DFT results

gas-phase reaction Ta(CH3)3Cl2 → Ta(CH3)3Cl + Cl / PBE0-D3(BJ) (remark: not checked against measurements) / reaction enthalpy at 298 K: 421.8 kJ mol⁻¹ / ΔrS at 298 K, 1 bar: 161 J/(mol K)
reaction of InCl$_3$ with HI to form InCl$_2$I and HCl in the gas phase / r2SCAN-D4//ωB97X-D3(BJ) / enthalpy of reaction at 298 K: -30.2 kJ mol⁻¹